crystal; symmetry; case; functional; remark; work function [eV]
Co8Fe; I4/mmm, tetragonal; (100)-oriented surface, 7.4-Å-thick slab; HSE06; doubtful: the run may have ended in a false, metastable or unconverged electronic or spin state; 4.8
HgTi; -; (101)-oriented film, thickness of about 14 Å, with substitution of the outermost Hg by Ag; r2SCAN; doubtful; 4.1
Nb3W2Mo2; R-3m; (10-11) surface, 11.5 Å film; PBEsol; -; 4.2
TaNb2Ge2; P4/mbm; (100) surface, 3.4 Å film; r2SCAN; -; 4.3
VMnRbCl6; P312, trigonal; (11-20)-oriented surface, 9.5-Å-thick slab; LDA; doubtful: the cells may differ in a second way, such as a distortion that only some of them made, so their differences needn't come from the stated change; 5.4
AlTi4SiC2; P-6m2, hexagonal; (11-20)-oriented surface, 7.6-Å-thick slab; PBEsol; -; 3.3
GaCoRhFe; F-43m, cubic; (110)-oriented surface, 4.1-Å-thick slab; PBEsol; -; 4.8
Bi6AuPd; R-3, rhombohedral; (11-20)-oriented surface, 10.5-Å-thick slab; r2SCAN; -; 4.1